formula & space group & system & theory & remark & result \\
\hline
o-hafnium oxide & Pca21 & H–Y complex (H_i–Y_Hf), charge +1, spin 1/2, about C1 symmetry, nucleus: O with 2 Hf at 2.10 to 2.15 Å, 1 O at 2.36 Å and 1 Y at 2.39 Å, with the most spin & PBEsol on HSE06 geometries & the electron may be partly the host's own & isotropic ¹⁷O hyperfine coupling a -25.1 MHz; axial ¹⁷O hyperfine coupling b (A∥ = a + 2b) -69.2 MHz; quadrupole coupling eQVzz/h of ¹⁷O -6.94 MHz; net spin on the atom (in its Voronoi cell) 0.456 electrons \\
a-SiO2 with 4.1 surface OH sites per nm² & - & band of the rock of CH3 bonded to C (mixed with the rock of CH3 bonded to N; the higher in wavenumber of 2 such; one mode per cell) at the reacting site before the step O-H* + (O)2Hf(NEtMe)2* → (O)3Hf(NEtMe)* + HNEtMe (earlier: Hf(NEtMe)4 binds at O-H and loses NEtMe as HNEtMe, then the grafted group loses NEtMe as HNEtMe to another O-H), 1.5 nm² cell & r2SCAN+rVV10 & one small patch, and a learned potential made the glass & share of the named motion in the band 38 % \\